Formula, Symmetry, Case, Method, Remark, Emission FWHM at room temperature for hole capture in charge state 0 [eV]
zinc-blende AlAs, F-43m, Zr on Al's site, HSE06, this method missed its lab check on levels, 0.21